Formula & Case & Theory & Remark & Result \\
\hline
calcium-doped HfO₂ in the polar Pca2_1 phase, Ca on 3.12% of cation sites with compensating V_O on 1.56% of O sites & (001) film, equibiaxial strain 0%, one SQS realization, cell contents Hf₃₁CaO₆₃ & r2SCAN+rVV10 & - & Q_Bader(Ca), mean 1.58 e; Q_Bader(Hf), mean 2.73 e; Q_Bader(O), mean -1.37 e \\
calcium-doped Hf₀.₅Zr₀.₅O₂ in the polar Pca2_1 phase, Ca on 3.12% of cation sites with compensating V_O on 1.56% of O sites & epitaxial constraint: polar phase (111), biaxial strain +2%, orientation of lowest energy for this phase, 1 SQS, Zr₁₆Hf₁₅CaO₆₃ & r2SCAN+rVV10 & - & Q_Bader(Ca), mean 1.58 e; Q_Bader(Hf), mean 2.73 e; Q_Bader(Zr), mean 2.69 e; Q_Bader(O), mean -1.36 e \\
tetragonal (P42/nmc) phase of ZrO₂ doped with Ca on 6.25% of cation sites, with 3.12% of the O sites vacant for charge compensation & epitaxial constraint: polar phase (111), biaxial strain +2%, orientation of lowest energy for this phase, 1 SQS, Zr₃₀Ca₂O₆₂ & r2SCAN+rVV10 & the tetragonal cell is distorted, and is tetragonal only on average & Q_Bader(Ca), mean 1.60 e; Q_Bader(Zr), mean 2.69 e; Q_Bader(O), mean -1.35 e \\
monoclinic P21/c Hf₀.₅Zr₀.₅O₂ with 6.25% cation-site Ca doping and 3.12% of O sites vacant for charge compensation & fully relaxed, single Hf₁₅Zr₁₅Ca₂O₆₂ SQS & r2SCAN+rVV10 & - & Q_Bader(Ca), mean 1.58 e; Q_Bader(Hf), mean 2.72 e; Q_Bader(Zr), mean 2.67 e; Q_Bader(O), mean -1.36 e \\